DFT results

LDA gives a Mo-on-vanadium substitution in Ta₅VSn₂ (space group P4̄m2) (1 of 4 replaced) a DOS within ~0.4 eV of E_F of 1.056 states/eV per atom.
GGA-PBEsol gives CaMgAgGa (space group F4̄3m) a bulk modulus B_0 of 52 GPa.
HSE06 gives a Si-on-B substitution in MnB₂GeO₆ (space group R3̄) (1 of 8 replaced) a calculated energy gap between occupied and unoccupied states of 1.521 eV, a total magnetic moment per cell of 19 μB and a max. atomic spin moment m_s of 4.410 μB.
r²SCAN predicts that a neutral vacancy on the N sublattice in Hf₄NO (space group P1̄) (36-atom simulation cell) has a DOS within ~0.4 eV of E_F of 0.431 states/eV per atom.
HSE06 gives the (11-20) surface of Eu (space group P63/mmc) (11.4 Å film) (remark: doubtful: it includes the strain energy of another functional's geometry) a surface energy per unit area of 0.29 J m-2.
HSE06 gives ScIrAl₂(001) surface (space group Cmcm) (14.0 Å thick) a workfunction of 4.02 eV.
HSE06 gives ordered Ni₂Ge₀.₅Si₀.₅(100) surface (space group Pmn2₁) (5.6 Å thick) (remark: doubtful: it includes the strain energy of another functional's geometry) a surface energy per unit area of 1.97 J m-2.
GGA-PBEsol predicts that a neutral vacancy on the Al sublattice in GaAlS₂Se (space group Cm) (30-atom simulation cell) (remark: doubtful: the moment doesn't fit the electron count, so bands are partly filled on this k-mesh) has a calculated largest E_g near the Fermi energy of 0.842 eV and a calculated energy gap between occupied and unoccupied states of 0.000 eV.
r²SCAN predicts that a neutral Ti-on-Pd antisite defect in Ti₂PdAl₈ (space group P4/mmm) (44-atom simulation cell) has an average outward relaxation of the first-neighbor shell around the defect of 0.025 angstrom and a maximum atomic displacement in the host lattice of 0.040 angstrom.
AM05 gives Mg₄La₃Sc (space group P4/mmm) a DOS within ~0.4 eV of E_F of 1.078 states/eV per atom.
HSE06 gives ordered Ba₀.₅Sr₀.₅TaNO₂ (space group Cm) (remark: doubtful) a volume of 13.4 A^3/atom.
BLYP gives Ti₆BP₂(101̄0) surface (space group P6̄2m) (5.6 Å thick) a workfunction of 2.99 eV.
GGA-PBEsol gives Mo₆Ni₇(101̄1) surface (space group R3̄m) (8.0 Å thick) a surface energy per unit area of 3.07 J m-2.
r²SCAN predicts that a 2D sheet of P₂WO₈ (space group P3̄m1) (1-layer) has a CBM depth below vacuum of 8.08 eV.
GGA-PBEsol predicts that Pt₂BiSb (space group P6̄m2) has a DOS within ~0.4 eV of E_F of 0.491 states/eV per atom.
TM gives LuSeO₃F(100) surface (space group P2₁/m) (8.5 Å thick) an ionization potential (IP) of 7.39 eV.